Computed values

| crystal | symmetry | case | functional | remark | ω_max(Γ) [cm-1] | experiment |
|---|---|---|---|---|---|---|
| Ba2BiSb3Se8 | Cm | - | MACE-MPA-0+D3(BJ) (machine-learned potential) | without LO-TO splitting | 217 | - |
| rutile SnO2 | P42/mnm | - | PBEsol | without LO-TO splitting | 733 | highest zone-centre phonon = 777 cm⁻¹ (rutile, single crystal, B2g mode) |
| In2Al5As4Bi3 | R3m | - | PET-OMat-S (machine-learned potential) | without LO-TO splitting | 344 | - |
| PdNiCuSn | Pmmm | +2.4% shear strain between [001] and [010] | HSE06 | without LO-TO splitting | 224 | - |